Simulation summary

At the r²SCAN level, Be2GeN2 (Cmc21) shows a formation energy of -0.72 eV per atom. At the r2SCAN, from the optical spectrum level, Ba5Hg3 (P63/mcm) (wavelength: 555, thickness: 10) shows a ħω_p (Drude) of 1.13 eV. At the phonons alone in r2SCAN, at 300 K level, ScTi2B4C (R-3m) shows an electron mean free path λ at 300 K (r2SCAN) of 15.4 nm. At the r²SCAN level, HgBe4Te4Se (R3m) (temperature: 300) shows a largest principal value of the r2SCAN BTE lattice thermal conductivity tensor at 300 K of 8.12 W/mK, a mean κ_lat at 300 K with no phonon–isotope scattering (r2SCAN phonon BTE) of 6.48 W/mK, a Γ_4ph/Γ_total of heat-carrying phonons at 300 K (r2SCAN, BTE) of 15.6 %, a phonon mean free path at 50% cumulative lattice thermal conductivity at 300 K (BTE, r2SCAN) of 30.3 nm, an a-axis lattice thermal conductivity at 300 K (r2SCAN, phonon BTE) of 8.12 W/mK and a component of the lattice thermal conductivity tensor along b at 300 K (DFT-r2SCAN, BTE) of 8.12 W/mK. At the r2SCAN+U level, Rb2Ni2(SO4)3 (P213) shows a density of 3.90 g/cm^3 and a formation energy with respect to competing phases of -10 meV per atom. According to r²SCAN, the (111) surface of TaVMn2 (Fm-3m) (no spin) has an E_surf of 3.75 J m-2. According to Boltzmann equation in r2SCAN, ZnGa3SnN5 (P21) (temperature: 300) has an average lattice thermal conductivity at 300 K (r2SCAN) of 62.6 W/mK, a lattice thermal conductivity along the least conductive direction at 300 K (BTE, r2SCAN) of 51.18 W/mK, a lattice thermal conductivity anisotropy ratio κ_max/κ_min at 300 K (BTE, r2SCAN) of 1.36 and an average frequency-normalised phonon linewidth at 300 K (Boltzmann transport, r2SCAN) of 0.30 %. According to r²SCAN, Ti4NbCN4 (I4/mmm) has a resistivity ρ at 300 K of 22.4 micro-ohm cm. At the HSE level, cubic Y2O3 (Ia-3) shows a formation energy of -3.72 eV per atom. In experiments on it, the formation enthalpy is -1878.2 kJ/mol (C-type, 298 K). According to r²SCAN, Cs2PdC2 (P-3m1) has a shear elastic modulus of 12 GPa and a Young's modulus of elasticity of 33 GPa. At the r²SCAN level, KBaSnNbO6 (F-43m) shows a bulk modulus B0 of 173 GPa. According to the bands' velocities (r2SCAN, with PBEsol's spin-orbit correction), HfZrOs2 (P4/mmm) (spin-orbit: if heavy) has a r2SCAN plasma frequency of 4.07 eV. At the r2SCAN+U level, CaV2O5 (Pmmn) (temperature: 300) (remark: without scattering by spins) shows a lattice thermal conductivity along the most conductive direction at 300 K (BTE, r2SCAN+U) of 8.23 W/mK, a κl,avg (300 K, isotopically pure, BTE, r²SCAN+U) of 6.39 W/mK, a lattice thermal conductivity along the a axis at 300 K from the Boltzmann transport equation with r2SCAN+U of 6.56 W/mK, a lattice thermal conductivity along the b axis at 300 K (BTE, r2SCAN+U) of 8.23 W/mK and a r²SCAN+U Boltzmann transport lattice thermal conductivity κ_lat along [001] at 300 K of 4.29 W/mK. At the r2SCAN+U level, BiRuO4 (P21/c) shows a density of 8.17 g/cm^3 and a formation energy with respect to competing phases of 10 meV per atom. At the r²SCAN level, a (111)-oriented PdAsP surface (Cc) (remark: may be polar) shows an E_surf of 1.15 J m-2. At the r²SCAN level, Sr4LaBiTe4 (I4/m) shows a density of 5.34 g/cm^3, a formation energy with respect to competing phases of 38 meV per atom and an atomization energy per atom of 4.11 eV per atom. According to r²SCAN, Ta3C2N (R-3m) has a density of 14.72 g/cm^3, a formation energy with respect to competing phases of 42 meV per atom, an atomization energy per atom of 8.18 eV per atom and a N(EF) of 0.27 per eV per atom. At the HSE level, Mg4Be16Se17S3 (P-4m2) shows a calculated energy gap of 3.11 eV. According to r²SCAN, La2Lu5Pd4 (I4/mmm) (remark: the magnetic order is undecided) has a highest magnetic moment on any atom of 0.10 μB, a magnetization of 0.03 T, a Fermi-level spin polarization magnitude of 5 % and a min(E_non-FM) − EFM of 2 meV per magnetic atom. At the linear response in r2SCAN level, CuScTiBSe2 (P3m1) (spin-orbit: if heavy) shows a total EPC strength of 0.35. According to r2SCAN+U, ZnMnO2 (I-42d) has a bulk modulus B0 of 134 GPa. According to r²SCAN, CsHf3Bi4Sb (P6/mmm) has a net magnetic moment μ of 0.00 μB/atom. According to r2SCAN+DMFT at 600 K with J = 1.15 eV and a fixed double counting, paramagnetic, with an assumed rate for phonons, Fe5Ge6Te6 (P-3m1) (j: 1.15, double counting: fixed, bands: r2scan, kelvin: 600) has an electrical resistivity ρ of the paramagnetic phase at 600 K from DMFT of 354 micro-ohm cm and a S(600 K) from paramagnetic DMFT of 17 μV K⁻¹. At the Boltzmann equation in r2SCAN, with Tc's mass set to 55 level, TcAlSi (P4/nmm) (temperature: 300, grain: 20, mass of: Tc, mass: 55.0) shows a wave-like tunneling fraction of the lattice thermal conductivity at 300 K from the Boltzmann transport equation in r2SCAN with the mass of one element altered of 0.00 %, a four-phonon scattering fraction for heat-carrying modes at 300 K from the Boltzmann transport equation with r2SCAN and an altered atomic mass for one element of 9.0 %, a mean free path Λ50 at which the normalized cumulative κ_lat reaches 0.5 (r²SCAN BTE, one element's mass modified, T = 300 K) of 36.1 nm, a κL along a at 300 K (BTE, r2SCAN, one element's mass modified) of 46.43 W/mK, a κL along b at 300 K (r2SCAN, phonon BTE, modified mass for one element) of 46.43 W/mK and a r²SCAN Boltzmann transport lattice thermal conductivity κ_lat along c at 300 K with an artificial mass for one element of 28.03 W/mK. According to r2SCAN+rVV10, Cd2In6Sn2AsP9 (C2) has a Young's modulus of elasticity of 83 GPa. At the r²SCAN level, the (103) surface of BaPt2Be2 (I4/mmm) shows a work function Φ of 3.20 eV. According to r²SCAN, Ca2TaNbN4 (P2/m) has a V/N of 12.1 Å3/atom. According to phonons alone in PBEsol, with the spins held in order, at 300 K, GdMnCoCu3 (Amm2) has a phonon contribution to the electrical resistivity at 300 K of 23.40 micro-ohm cm and a mean free path of conduction electrons at 300 K limited by lattice vibrations alone of 11.8 nm. According to r2SCAN+rVV10, InGaHf2N2Cl2 (P-3) (wavelength: 633, thickness: 10) has an a* (+ red, − green) of -1, a CIE b* of 13, a C* of 13, a solar absorptivity of a planar surface of 34 %, a daylight transmittance at a film thickness of 10 nm of 62 % and a spectral width of the hyperbolic region of 1.41 eV. According to r2SCAN+rVV10, the (10-13) surface of InGaSeS (P63mc) (remark: may be polar) has an E_surf of 0.72 J m-2. According to r²SCAN, ZnZr2WO8 (P-1) has a V/N of 11.4 Å3/atom. At the phonons alone in r2SCAN, at 300 K level, Na4Ag3Al10Si4 (I4/mmm) (spin-orbit: if heavy) shows a phonon contribution to the electrical resistivity at 300 K at the r2SCAN level, with any spin-orbit coupling (SOC) correction included of 20.88 micro-ohm cm and a conduction-electron mean free path at 300 K calculated with r2SCAN plus any correction for spin-orbit interaction of 17.6 nm.